First-principles data

bare Si(100) in the p(2×2) buckled-dimer reconstruction, surface Si atom (bonded to 3 Si, and to O of the adsorbate; 0.4 Å below the adsorbate-free surface's top heavy atom) beside intact adsorbed Mo(CO)6, surface coverage 0.85 nm⁻² / HSE06 ΔSCF on r2SCAN+rVV10 geometries (remark: its lab check passed, but had no case like this; at best metastable, as a reacted form is lower) / silicon 2p3/2 ionisation energy referred to the adsorbate-free surface's vacuum level after calibration against a single measured line: 105.41 eV / binding energy offset of the silicon 2p3/2 photoemission peak from the substrate's own peak: 1.12 eV